Computed values

With r²SCAN, we obtain for Heusler SmAg2In an electrons per atom (filled shells, In 5p) of 2.6 and a band centre from the Fermi level (filled shells, In 5p) of -2.23 eV.
With r²SCAN, we obtain for LaY(PO4)2 in P-3m1 an electrons per atom (filled shells, La 5d) of 1.0, a band centre from the valence band top (filled shells, La 5d) of -2.80 eV, an electrons per atom (filled shells, La 4f) of 0.2, a band centre from the valence band top (filled shells, La 4f) of -1.67 eV, an electrons per atom (filled shells, Y 4d) of 1.1 and a band centre from the valence band top (filled shells, Y 4d) of -3.81 eV.
Calculations on ScHfRu2 in P4/mmm with r²SCAN yield an electrons per atom (filled shells, Sc 3d) of 1.8, a band centre from the Fermi level (filled shells, Sc 3d) of -1.91 eV, an electrons per atom (filled shells, Hf 5d) of 2.9, a band centre from the Fermi level (filled shells, Hf 5d) of -2.31 eV, an electrons per atom (filled shells, Ru 4d) of 7.5 and a band centre from the Fermi level (filled shells, Ru 4d) of -1.96 eV.
With r2SCAN+U, we obtain for Tl2PuBr6 in P21/c an electrons per atom (filled shells, Tl 6s) of 2.0, a band centre from the valence band top (filled shells, Tl 6s) of -3.13 eV, an electrons per atom (filled shells, Tl 6p) of 0.7, an electrons per atom (filled shells, Pu 6d) of 2.3, an electrons per atom (filled shells, Pu 5f) of 4.9 and a band centre from the valence band top (filled shells, Pu 5f) of -1.86 eV.
With r2SCAN+rVV10, we obtain for Tl3YSc2Se6 in C2/m an electrons per atom (filled shells, Tl 6s) of 1.9, a band centre from the valence band top (filled shells, Tl 6s) of -5.25 eV, an electrons per atom (filled shells, Tl 6p) of 1.0, an electrons per atom (filled shells, Y 4d) of 1.8, an electrons per atom (filled shells, Sc 3d) of 1.6 and an electrons per atom (filled shells, Se 4p) of 4.7.
With r2SCAN+rVV10, we obtain for Sn3(P2O7)2 in P-1 an electrons per atom (filled shells, Sn 5s) of 1.3, a band centre from the valence band top (filled shells, Sn 5s) of -3.94 eV, an electrons per atom (filled shells, Sn 5p) of 1.0, a band centre from the valence band top (filled shells, Sn 5p) of -4.69 eV, an electrons per atom (filled shells, P 3p) of 1.1 and a band centre from the valence band top (filled shells, P 3p) of -6.47 eV.
Calculations on orthorhombic perovskite GdRuO3 with r²SCAN yield an electrons per atom (filled shells, Gd 5d) of 1.2, a band centre from the valence band top (filled shells, Gd 5d) of -5.09 eV, an electrons per atom (filled shells, Gd 4f) of 7.1, a band centre from the valence band top (filled shells, Gd 4f) of -4.25 eV, an electrons per atom (filled shells, Ru 4d) of 6.3 and a band centre from the valence band top (filled shells, Ru 4d) of -2.75 eV.
With r²SCAN, we obtain for ScZrCoGe2 in C2/m an electrons per atom (filled shells, Sc 3d) of 1.9, a band centre from the Fermi level (filled shells, Sc 3d) of -2.12 eV, an electrons per atom (filled shells, Zr 4d) of 3.1, a band centre from the Fermi level (filled shells, Zr 4d) of -1.78 eV, an electrons per atom (filled shells, Co 3d) of 7.9 and a band centre from the Fermi level (filled shells, Co 3d) of -1.98 eV.
With r²SCAN, we obtain for NaEuSiO4 in Pnma an electrons per atom (filled shells, O 2p) of 5.0 and a band centre from the valence band top (filled shells, O 2p) of -2.46 eV.
With r²SCAN, we obtain for Au5GaSn in P4/mmm an electrons per atom (filled shells, Au 5d) of 9.7, a band centre from the Fermi level (filled shells, Au 5d) of -4.58 eV, an electrons per atom (filled shells, Ga 4s) of 1.3, a band centre from the Fermi level (filled shells, Ga 4s) of -7.34 eV, an electrons per atom (filled shells, Ga 4p) of 2.5 and a band centre from the Fermi level (filled shells, Ga 4p) of -4.22 eV.
Calculations on Sc3Fe2Sn4 in C2/m with r²SCAN yield an electrons per atom (filled shells, Sn 5p) of 3.1 and a band centre from the Fermi level (filled shells, Sn 5p) of -2.80 eV.
Calculations on Y6Mg5Ga in Cmmm with r²SCAN yield an electrons per atom (filled shells, Y 4d) of 2.4, a band centre from the Fermi level (filled shells, Y 4d) of -1.19 eV, an electrons per atom (filled shells, Ga 4s) of 1.3, a band centre from the Fermi level (filled shells, Ga 4s) of -6.16 eV, an electrons per atom (filled shells, Ga 4p) of 2.8 and a band centre from the Fermi level (filled shells, Ga 4p) of -1.73 eV.
Calculations on ordered Hf0.5Ti0.5Ta7 in Cmmm with r²SCAN yield an electrons per atom (filled shells, Hf 5d) of 3.2, a band centre from the Fermi level (filled shells, Hf 5d) of -1.68 eV, an electrons per atom (filled shells, Ti 3d) of 2.8, a band centre from the Fermi level (filled shells, Ti 3d) of -1.17 eV, an electrons per atom (filled shells, Ta 5d) of 4.0 and a band centre from the Fermi level (filled shells, Ta 5d) of -1.67 eV.
Calculations on Ti4O7 (tetratitanium heptaoxide) in P1 with r2SCAN+U yield an electrons per atom (filled shells, Ti 3d) of 2.0, a band centre from the valence band top (filled shells, Ti 3d) of -4.75 eV, an electrons per atom (filled shells, O 2p) of 4.9 and a band centre from the valence band top (filled shells, O 2p) of -5.14 eV.
With r2SCAN+U+rVV10, we obtain for Rb3Na3CrBr8 in C2/m an electrons per atom (filled shells, Rb 4p) of 6.0, a band centre from the valence band top (filled shells, Rb 4p) of -10.81 eV, an electrons per atom (filled shells, Cr 3d) of 4.6, a band centre from the valence band top (filled shells, Cr 3d) of -1.81 eV, an electrons per atom (filled shells, Br 4p) of 5.7 and a band centre from the valence band top (filled shells, Br 4p) of -2.61 eV.
Calculations on Zr6Zn5In in Immm with r²SCAN yield an electrons per atom (filled shells, In 5p) of 2.8 and a band centre from the Fermi level (filled shells, In 5p) of -2.70 eV.
Calculations on Hf2Co2Sn in P4/mbm with r²SCAN yield an electrons per atom (filled shells, Hf 5d) of 3.2, a band centre from the Fermi level (filled shells, Hf 5d) of -2.61 eV, an electrons per atom (filled shells, Co 3d) of 7.8, a band centre from the Fermi level (filled shells, Co 3d) of -2.45 eV, an electrons per atom (filled shells, Sn 5s) of 1.3 and a band centre from the Fermi level (filled shells, Sn 5s) of -8.53 eV.
Calculations on normal spinel manganese gallium oxide with r2SCAN+U yield an electrons per atom (filled shells, Mn 3d) of 5.2, a band centre from the valence band top (filled shells, Mn 3d) of -1.92 eV, an electrons per atom (filled shells, Ga 4s) of 0.5, a band centre from the valence band top (filled shells, Ga 4s) of -6.44 eV, an electrons per atom (filled shells, Ga 4p) of 0.7 and a band centre from the valence band top (filled shells, Ga 4p) of -4.40 eV.
With r²SCAN, we obtain for Li4Re3O8 in R-3m an electrons per atom (filled shells, Re 5d) of 4.7, a band centre from the valence band top (filled shells, Re 5d) of -4.90 eV, an electrons per atom (filled shells, O 2p) of 5.0 and a band centre from the valence band top (filled shells, O 2p) of -5.42 eV.
With r2SCAN+rVV10, we obtain for Na3La2SmS6 in C2/m an electrons per atom (filled shells, La 5d) of 1.8, an electrons per atom (filled shells, La 4f) of 0.2, a band centre from the valence band top (filled shells, La 4f) of -0.74 eV, an electrons per atom (filled shells, Sm 5d) of 1.8, an electrons per atom (filled shells, S 3p) of 4.9 and a band centre from the valence band top (filled shells, S 3p) of -1.20 eV.
With r2SCAN+rVV10, we obtain for C12H17NO4 in P-1 an electrons per atom (filled shells, N 2p) of 1.9 and a band centre from the valence band top (filled shells, N 2p) of -7.82 eV.
With r²SCAN, we obtain for Cu3NbTe2S2 in Cmm2 an electrons per atom (filled shells, Cu 3d) of 9.7, a band centre from the valence band top (filled shells, Cu 3d) of -2.46 eV, an electrons per atom (filled shells, Nb 4d) of 4.3, a band centre from the valence band top (filled shells, Nb 4d) of -3.30 eV, an electrons per atom (filled shells, Te 5s) of 1.8 and a band centre from the valence band top (filled shells, Te 5s) of -11.33 eV.
Calculations on Mn7GeN2 in P4/mmm with r²SCAN yield an electrons per atom (filled shells, N 2p) of 4.4 and a band centre from the Fermi level (filled shells, N 2p) of -6.24 eV.
Calculations on Rb2CaEuBi2 in P-4m2 with r2SCAN+rVV10 yield an electrons per atom (filled shells, Rb 4p) of 6.0, a band centre from the valence band top (filled shells, Rb 4p) of -12.91 eV, an electrons per atom (filled shells, Eu 5d) of 1.5, an electrons per atom (filled shells, Eu 4f) of 7.0, a band centre from the valence band top (filled shells, Eu 4f) of -0.02 eV and an electrons per atom (filled shells, Bi 6s) of 1.7.
Calculations on VMo2Mn5B2 in P4/mbm with r²SCAN yield an electrons per atom (filled shells, V 3d) of 4.0, a band centre from the Fermi level (filled shells, V 3d) of -2.23 eV, an electrons per atom (filled shells, Mo 4d) of 5.2, a band centre from the Fermi level (filled shells, Mo 4d) of -2.91 eV, an electrons per atom (filled shells, Mn 3d) of 5.8 and a band centre from the Fermi level (filled shells, Mn 3d) of -2.59 eV.
Calculations on La2Pd4Zn5 in Fmmm with r²SCAN yield an electrons per atom (filled shells, Zn 3d) of 10 and a band centre from the Fermi level (filled shells, Zn 3d) of -7.40 eV.
With r²SCAN, we obtain for LaSnO in P4/nmm an electrons per atom (filled shells, La 5d) of 1.4, a band centre from the Fermi level (filled shells, La 5d) of -3.97 eV, an electrons per atom (filled shells, La 4f) of 0.2, a band centre from the Fermi level (filled shells, La 4f) of -3.42 eV, an electrons per atom (filled shells, Sn 5s) of 1.5 and a band centre from the Fermi level (filled shells, Sn 5s) of -6.72 eV.
Calculations on Co5GaAl2B2 in P4/mbm with r²SCAN yield an electrons per atom (filled shells, Al 3p) of 2.2, a band centre from the Fermi level (filled shells, Al 3p) of -5.03 eV, an electrons per atom (filled shells, B 2p) of 2.7 and a band centre from the Fermi level (filled shells, B 2p) of -5.10 eV.
Calculations on EuAu2(SO4)4 in C2/m with r²SCAN yield an electrons per atom (filled shells, S 3p) of 1.2, a band centre from the Fermi level (filled shells, S 3p) of -8.06 eV, an electrons per atom (filled shells, O 2p) of 4.8 and a band centre from the Fermi level (filled shells, O 2p) of -4.91 eV.
Calculations on Ba3PdIn2 in C2/c with r²SCAN yield an electrons per atom (filled shells, In 5p) of 2.9 and a band centre from the Fermi level (filled shells, In 5p) of -1.30 eV.
With r2SCAN+rVV10, we obtain for Rb2Mg3S4 in Ibam an electrons per atom (filled shells, Rb 4p) of 6.0, a band centre from the valence band top (filled shells, Rb 4p) of -9.92 eV, an electrons per atom (filled shells, S 3p) of 5.4 and a band centre from the valence band top (filled shells, S 3p) of -1.15 eV.
Calculations on Y2PdGa6 in P-3m1 with r²SCAN yield an electrons per atom (filled shells, Ga 4p) of 2.1 and a band centre from the Fermi level (filled shells, Ga 4p) of -3.41 eV.